DFT results

Compound, Symmetry, System, Functional, Strain-induced change in total energy [meV/atom], Average in-plane stress (tensile positive) [GPa]
Fe1 Ge1 Si1, Cmmm, ε_biax = -1% in the (001) plane, PET-OMat-S (machine-learned potential), 2.916, -3.432